Computed values

monoclinic LiMgBeAl2PTe4 in P21 by DFT-r2SCAN → volume 26.6 Å³/atom